Computed values

Task: estimate the r2SCAN result for AlMnLa2S6 (space group P2_1/c, no. 14).
Answer: ΔEf -1.79 eV atom⁻¹

Q: What does HSE06 give for C24H26Cd2N4O10 (space group P-1, no. 2)?
A: The computed band gap is 4.57 eV.